## Hf2Nb2CN3 [Pmmm]
PET-MAD-S 1.6 (machine-learned potential) results
min. optical phonon freq. at Γ (imag. as negative): 67.44 cm-1

## Li₂YSbTe₂Se₂ [P2/m]
r2SCAN results
formation energy from the elements: -1.1 eV/atom